Compound, Case, Theory, Remark, Result
an extra Au atom in amorphous InGaZnO4, "charge +1, mean over cells", r2SCAN+rVV10 on r2SCAN geometries, not checked against measurements; a learned potential made the glass, barrier to migrate 10 Å from its lowest site 2.52 eV
interstitial O near the interface of amorphous HfO2 on monolayer MoS2, "0.4 Å into the monolayer MoS2 from interface 1, bonded to 3 Hf at charge +1, bonded to 3 Hf at charge -2", HSE06+D3(BJ), one site in one model; one charge is only metastable; includes a wider rearrangement of the stack; the defect moves or rebonds away from this site; not converged with the cell's size; its depth differs with its charge; this method missed its lab check; includes rebonding, mass-weighted displacement ΔQ between the charge states (0/-1) 15.3 amu^½ Å
uncovered (111) face of aluminum, "Zr atom (bonded to 3 N and 5 C, and to Al of the surface) of intact adsorbed ZrCp(NMe2)3, at a coverage of 0.91/nm²", r2SCAN on r2SCAN+rVV10 geometries, "partly dissociated, with a bond stretched by over 18%", "Bader charge of Zr (ground state) 2.05 e; Bader charge of Zr (with the core hole, counting its charge) 1.61 e; adsorbate's gain of Bader electrons with the core hole (which overstates the charge transfer) 1.16"
the gas-phase addition RuO4 + HF → RuO3(OH)F, -, ωB97M-V//ωB97X-D3(BJ), "not checked against measurements; a species has a lower, rearranged form", reaction enthalpy at 298 K 84.9 kJ/mol; Gibbs energy of reaction at 100 °C and 1 bar 130.9 kJ/mol; Gibbs energy of reaction at 200 °C and 1 bar 143.4 kJ/mol; Gibbs energy of reaction at 300 °C and 1 bar 155.8 kJ/mol; Gibbs energy of reaction at 400 °C and 1 bar 168.1 kJ/mol
reaction [Ce(C₂H₅NO₂)(OH)(H₂O)₅]³⁺ ⇌ [CeO(C₂H₅NO₂)(H₂O)₅]²⁺ + H⁺ in aqueous solution, "ligand, in any protonation state: glycinate", ωB97M-V/SMD//B3LYP-D4 with 12 explicit outer waters, this method missed its lab check; the method's mean absolute error on like measurements is 1.6 log units; a species may have a lower form, pKa at 25 °C 0.4; standard Gibbs energy of reaction at 25 °C 2.5 kJ/mol
Hf in place of one Ti atom in the top plane of the Si/Ti-terminated C54-TiSi2(131) surface, axes a < b < c, BEEF-vdW on rescaled rev-vdW-DF2 geometries, the same calculation in rev-vdW-DF2 missed its lab check on pure metals, "substitution energy (Hf taken from solid Hf, Ti returned to solid Ti) 0.19 eV; segregation energy (from the like site 4.6 Å deep, negative if this site is favored) -0.19 eV"
Ge at the coincidence interface of Ru(0001) with bcc Ta(110), "substituting on the most open Ru site, one solute atom per 0.76 nm², matched at 6:5 surface cells, rotated by 19.5°, Ta strained by 0.2% and -1.8%", r²SCAN, "not checked against measurements; an idealized interface, with no sites tried inside the Ta", segregation energy from a substitutional site in bulk Ru (negative if bound) -0.47 eV
silicon-doped AlP (F-43m) with a dopant concentration of 7.6×10²⁰ atoms/cm³ (3.12% of the aluminum replaced), "periodic neutral impurities, r2SCAN lattice of the undoped host, spin-orbit coupling neglected", LAK on r2SCAN geometries, the same calculation in HSE06 missed its lab check, optical effective mass (undoped host with as many electrons in rigid bands) 0.450 m_e; unscreened plasma energy (undoped host with as many electrons in rigid bands) 1.53 eV